Calculated properties

With hybrid DFT (HSE06), we obtain for indium vacancy (V_In) in the vicinity of the Al2O3/In0.5Ga0.5As(110) interface (7.0 Å into the In0.5Ga0.5As from interface 2, the lower (110) face of In0.5Ga0.5As against Al2O3, at a site bonded to 4 As) (remark: one site in one model; a metastable level; this method missed its lab check) an E(0/-1) − E_V, with E_V of In0.5Ga0.5As of 0.27 eV, a (0/-1) charge transition level below the CBM of In0.5Ga0.5As of 0.25 eV, a thermodynamic transition level ε(0/-1) relative to the valence band maximum of amorphous Al2O3 of 3.62 eV, an E_CBM(a-Al2O3) − ε(0/-1) of 1.82 eV, an E(-1/-2) − E_V, with E_V of In0.5Ga0.5As of 0.42 eV and a (-1/-2) charge transition level below the CBM of In0.5Ga0.5As of 0.10 eV.